* β-manganese(II) pyrovanadate, +2.4% uniaxial strain along [010]: PBE0 magnetic moment 0.91 μB/atom
* VNbO4 (Cmmm, orthorhombic): vdW-DF-cx magnetic moment 0.30 μB/atom
* La2TiCoO6 (Fm-3m, cubic), at 8 GPa: TPSS magnetic moment 0.10 μB/atom
* MnZn4S5 (P3m1, trigonal), -1.6% biaxial strain in the (11-20) plane: PBEsol magnetic moment 0.50 μB/atom